transition-state theory with Eckart tunneling on ωB97M-V//ωB97X-D3(BJ) run on protolysis reaction Al(CH₃)₂Cl(g) + (CH₃)₂NNH₂(g) → Al(CH₃N(CH₃)NH)(CH₃)Cl(g) + CH₄(g) (remark: this method missed its lab check on rates) finished: decadic logarithm of the reaction rate constant in cm³ per molecule per second at 100 °C in the high-pressure limit = -17.2, decadic logarithm of the reaction rate constant in cm³ per molecule per second at 200 °C in the high-pressure limit = -16.9, decadic logarithm of the reaction rate constant in cm³ per molecule per second at 300 °C in the high-pressure limit = -16.7, decadic logarithm of the reaction rate constant in cm³ per molecule per second at 400 °C in the high-pressure limit = -16.5
transition-state theory with Eckart tunneling on PW6B95-D3(BJ)//ωB97X-D3(BJ) run on gas-phase insertion Si(CH3)3(N(CH3)2) + GeH2 → CH3GeH2Si(CH3)2N(CH3)CH3 (remark: the same calculation in ωB97M-V missed its lab check on rates; may be far slower at low pressure) finished: decadic logarithm of the reaction rate constant in cm³ per molecule per second at 100 °C in the high-pressure limit = -22.0, decadic logarithm of the reaction rate constant in cm³ per molecule per second at 200 °C in the high-pressure limit = -20.6, decadic logarithm of the reaction rate constant in cm³ per molecule per second at 300 °C in the high-pressure limit = -19.6, decadic logarithm of the reaction rate constant in cm³ per molecule per second at 400 °C in the high-pressure limit = -18.9
transition-state theory with Eckart tunneling on r2SCAN-D4//ωB97X-D3(BJ) run on ligand redistribution MoO₂I₂(g) + TiCl₄(g) → MoO₂ClI(g) + TiCl₃I(g) (remark: not checked against measurements) finished: decadic logarithm of the reaction rate constant in cm³ per molecule per second at 100 °C in the high-pressure limit = -20.4, decadic logarithm of the reaction rate constant in cm³ per molecule per second at 200 °C in the high-pressure limit = -19.4, decadic logarithm of the reaction rate constant in cm³ per molecule per second at 300 °C in the high-pressure limit = -18.7, decadic logarithm of the reaction rate constant in cm³ per molecule per second at 400 °C in the high-pressure limit = -18.2
transition-state theory with Eckart tunneling on CCSD(T)//ωB97X-D3(BJ) run on vapor-phase GeH₂ insertion into a bond of SiH(CH₃)₃ producing CH₃GeH₂SiH(CH₃)CH₃ (remark: the same calculation in ωB97M-V missed its lab check on rates; may be far slower at low pressure; its basis overbinds saddles with such heavy atoms, so the barrier is probably too low) finished: decadic logarithm of the reaction rate constant in cm³ per molecule per second at 100 °C in the high-pressure limit = -23.6, decadic logarithm of the reaction rate constant in cm³ per molecule per second at 200 °C in the high-pressure limit = -21.5, decadic logarithm of the reaction rate constant in cm³ per molecule per second at 300 °C in the high-pressure limit = -20.2, decadic logarithm of the reaction rate constant in cm³ per molecule per second at 400 °C in the high-pressure limit = -19.2
transition-state theory with Eckart tunneling on r2SCAN-D4//ωB97X-D3(BJ) run on the gas-phase silylation MoH2(EtCp)2 + SiH4 → MoH2(EtCp)(SiH3) + EtCpH, EtCpH: 1-ethylcyclopentadiene (remark: not checked against measurements; part of the path wasn't followed, so the barrier may be higher; needs a change of spin, so may be far slower) finished: log10(k∞/cm³ molecule⁻¹ s⁻¹) at 100 °C on the singlet surface = -40.6, log10(k∞/cm³ molecule⁻¹ s⁻¹) at 200 °C on the singlet surface = -33.1, log10(k∞/cm³ molecule⁻¹ s⁻¹) at 300 °C on the singlet surface = -28.3, log10(k∞/cm³ molecule⁻¹ s⁻¹) at 400 °C on the singlet surface = -25.6
transition-state theory with Eckart tunneling on ωB97M-V//ωB97X-D3(BJ) run on reaction of MoF₅ with CH₃OH to form Mo(CH₃O)F₄ and HF in the gas phase (remark: this method missed its lab check on rates; overstated, as the saddle lies below the reactants) finished: decadic logarithm of the reaction rate constant in cm³ per molecule per second at 100 °C in the high-pressure limit = -12.1, decadic logarithm of the reaction rate constant in cm³ per molecule per second at 200 °C in the high-pressure limit = -12.6, decadic logarithm of the reaction rate constant in cm³ per molecule per second at 300 °C in the high-pressure limit = -12.9, decadic logarithm of the reaction rate constant in cm³ per molecule per second at 400 °C in the high-pressure limit = -13.1
transition-state theory with Eckart tunneling on r2SCAN-D4//ωB97X-D3(BJ) run on gas-phase protolysis Ru(dmpd)2 + HI → Ru(dmpd)I + Hdmpd, Hdmpd: 2,4-dimethyl-1,3-pentadiene, dmpd: 2,4-dimethylpentadienyl (remark: the same calculation in ωB97M-V missed its lab check on rates) finished: decadic logarithm of the reaction rate constant in cm³ per molecule per second at 100 °C in the high-pressure limit = -14.1, decadic logarithm of the reaction rate constant in cm³ per molecule per second at 200 °C in the high-pressure limit = -14.0, decadic logarithm of the reaction rate constant in cm³ per molecule per second at 300 °C in the high-pressure limit = -14.0, decadic logarithm of the reaction rate constant in cm³ per molecule per second at 400 °C in the high-pressure limit = -14.0
transition-state theory with Eckart tunneling on r2SCAN-D4//ωB97X-D3(BJ) run on the gas-phase abstraction Al(CH3CH(CH3)O)(CH3)2 + O → Al(CH3C(CH3)O)(CH3)2 + OH (remark: in ωB97M-V at 300 °C it's limited by collisions, so only an upper bound; overstated, as the saddle lies below the reactants; the pair may be trapped as a complex) finished: decadic logarithm of the reaction rate constant in cm³ per molecule per second at 100 °C in the high-pressure limit = -9.2, decadic logarithm of the reaction rate constant in cm³ per molecule per second at 200 °C in the high-pressure limit = -9.2, decadic logarithm of the reaction rate constant in cm³ per molecule per second at 300 °C in the high-pressure limit = -9.1, decadic logarithm of the reaction rate constant in cm³ per molecule per second at 400 °C in the high-pressure limit = -9.1
transition-state theory with Eckart tunneling on CCSD(T)//ωB97X-D3(BJ) run on ligand redistribution MoH₃Cl₂(g) + SiH₄(g) → MoH₄Cl(g) + SiH₃Cl(g) (remark: not checked against measurements; a lower saddle may exist; its basis overbinds saddles with such heavy atoms, so the barrier is probably too low) finished: decadic logarithm of the reaction rate constant in cm³ per molecule per second at 100 °C in the high-pressure limit = -21.9, decadic logarithm of the reaction rate constant in cm³ per molecule per second at 200 °C in the high-pressure limit = -20.1, decadic logarithm of the reaction rate constant in cm³ per molecule per second at 300 °C in the high-pressure limit = -18.8, decadic logarithm of the reaction rate constant in cm³ per molecule per second at 400 °C in the high-pressure limit = -17.9
transition-state theory with Eckart tunneling on ωB97M-V//ωB97X-D3(BJ) run on reaction of RuOF₄ with SiH₂Cl₂ to form RuO(SiHCl₂)F₃ and HF in the gas phase (remark: not checked against measurements) finished: decadic logarithm of the reaction rate constant in cm³ per molecule per second at 100 °C in the high-pressure limit = -33.1, decadic logarithm of the reaction rate constant in cm³ per molecule per second at 200 °C in the high-pressure limit = -29.3, decadic logarithm of the reaction rate constant in cm³ per molecule per second at 300 °C in the high-pressure limit = -26.7, decadic logarithm of the reaction rate constant in cm³ per molecule per second at 400 °C in the high-pressure limit = -24.8
transition-state theory with Eckart tunneling on ωB97M-V//ωB97X-D3(BJ) run on gas-phase ligand exchange Ti(N(CH3)2)3Cp + SiH2Cl2 → Ti(N(CH3)2)2CpCl + SiH2ClN(CH3)2 (remark: not checked against measurements) finished: decadic logarithm of the reaction rate constant in cm³ per molecule per second at 100 °C in the high-pressure limit = -21.3, decadic logarithm of the reaction rate constant in cm³ per molecule per second at 200 °C in the high-pressure limit = -20.5, decadic logarithm of the reaction rate constant in cm³ per molecule per second at 300 °C in the high-pressure limit = -20.0, decadic logarithm of the reaction rate constant in cm³ per molecule per second at 400 °C in the high-pressure limit = -19.6
transition-state theory with Eckart tunneling on r2SCAN-D4//ωB97X-D3(BJ) run on the gas-phase oxidative addition Cu(acac) + CH3CH2I → Cu(C2H5)(acac)I, acac: acetylacetonate (remark: the same calculation in ωB97M-V missed its lab check on rates; overstated, as the saddle lies below the reactants; may be far slower at low pressure; backside and radical paths weren't searched) finished: decadic logarithm of the reaction rate constant in cm³ per molecule per second at 100 °C in the high-pressure limit = -9.6, decadic logarithm of the reaction rate constant in cm³ per molecule per second at 200 °C in the high-pressure limit = -9.6, decadic logarithm of the reaction rate constant in cm³ per molecule per second at 300 °C in the high-pressure limit = -9.5, decadic logarithm of the reaction rate constant in cm³ per molecule per second at 400 °C in the high-pressure limit = -9.5